Simulation summary

With r2SCAN, we obtain for the (100) surface plane of monocalcium aluminate (CaAl2O4) (space group Fd-3m, cubic) (terminated at a different atomic plane) a surface energy of 0.8 J/m2. Calculations on the (110) surface plane of Ag1 Al1 S1 Te1 (space group Cc, monoclinic) with r2SCAN+rVV10 yield a surface energy of 0.5 J/m2. With r2SCAN+rVV10, we obtain for the (112) surface plane of Ag2 S4 Si1 Zn1 (space group I-4, tetragonal) a surface energy of 0.7 J/m2. Calculations on the (110) surface plane of Ge2 Mn1 Pd3 (space group Pmc2_1, orthorhombic) with r2SCAN yield a surface energy of 1.1 J/m2. With r2SCAN+rVV10, we obtain for the (001) surface plane of zinc tin antimonide (ZnSnSb2) (space group I-42d, tetragonal) a surface energy of 0.7 J/m2. Calculations on the (100) surface of Ag2Te3 (space group Fdd2) with r2SCAN+rVV10 yield a surface energy of 0.3 J/m2. Calculations on the (130) surface plane of Ca1 Pb3 Se4 (space group Cmmm, orthorhombic) with r2SCAN+rVV10 yield a surface energy of 0.5 J/m2. With r2SCAN+U, we obtain for the (010) surface plane of Ba2 Mn1 O3 (space group C2/c, monoclinic) a surface energy of 0.7 J/m2. Calculations on the (201) surface of Fe2CuGe2 (space group Pnma) with r2SCAN yield a surface energy of 1.4 J/m2. With r2SCAN, we obtain for the (100) surface of V5C2 (space group C2/c) a surface energy of 2.9 J/m2. With r2SCAN+rVV10, we obtain for the (102) surface plane of Ga1 K1 Te2 (space group I-42d, tetragonal) a surface energy of 0.4 J/m2. With r2SCAN, we obtain for the (331) surface plane of Cd1 Pd1 Y4 (space group F-43m, cubic) a surface energy of 1.2 J/m2.